{"formula": "WMoRu4Ag2", "sg": "Amm2", "xc": "r2SCAN meta-GGA", "electronic density of states near the Fermi level (within about 0.2 eV) [states/eV per atom]": 0.942}
{"formula": "CaLaSi2 (calcium lanthanum silicide)", "sg": "Cmcm", "xc": "DFT (PBEsol)", "lowest optical phonon frequency at Γ (imaginary shown as negative) [1/cm]": 106.0, "electron-phonon mass enhancement parameter λ": 0.321, "electron mean free path at 300 K [nm]": 5.857}
{"formula": "intermetallic Hf5Ru3", "sg": "P4/mmm", "xc": "DFT (PBEsol)", "mean atomic volume [Å^3/atom]": 18}
{"formula": "MnNiPdSe6 (manganese nickel palladium selenide)", "sg": "P312", "xc": "r2SCAN+rVV10", "remark": "not the ground state", "theoretical density [g/cm³]": 6.492, "⟨d_NN⟩ [Å]": 2.425, "unit-cell edge length a [Å]": 6.267, "lattice parameter c [Å]": 5.218, "average distance from the Se site to its 3 nearest neighbors [Å]": 2.463}